Within PET-OMat-S (machine-learned potential), CrSn3 (space group No. 139) is found to have a K0 of 54 GPa.
HfTi2N3 (space group No. 11) was studied in r2SCAN, where its K0 equals 277 GPa.
Within HSE06, Cs2ScBr5 (space group P4/mmm) (on the lattice of Cs2ScCl5) is found to have a K0 of 19 GPa.
K2HgSnSe4 (space group No. 121) was studied in SevenNet-l3i5 (machine-learned potential), where its K0 equals 17 GPa.
Within HSE06, MgCa (space group No. 221) is found to have a K0 of 26 GPa.
Rb2SiH6 (space group No. 225) (on the lattice of Cs2SiH6) was studied in r2SCAN, where its K0 equals 9 GPa.
Within r2SCAN, Pd2AgSn (space group No. 123) (on the lattice of Pd2CuSn) is found to have a K0 of 222 GPa.
Within PBEsol, Mg5BeSSe5 (space group No. 146) is found to have a K0 of 52 GPa.
SrCoCu4 (space group No. 187) was studied in PET-OMat-S (machine-learned potential), where its K0 equals 92 GPa.
Within LDA, HgCd4Te5 (space group No. 160) is found to have a K0 of 45 GPa.
HfMnIrSn (space group F-43m) was studied in MACE-MPA-0 (machine-learned potential), where its K0 equals 148 GPa.
Ru4Au5 (space group No. 139) was studied in r2SCAN, where its K0 equals 201 GPa.
TiPt2Al4 (space group R-3m) was studied in SevenNet-l3i5 (machine-learned potential), where its K0 equals 142 GPa.
ScPt2Ag (space group P4/mmm) was studied in r2SCAN, where its K0 equals 176 GPa.
Within PET-OMat-S (machine-learned potential), CuHfNS (space group No. 166) is found to have a K0 of 140 GPa.
Within r2SCAN, Hf3TaSn2 (space group No. 164) (on the lattice of Ti3TaSn2) is found to have a K0 of 220 GPa.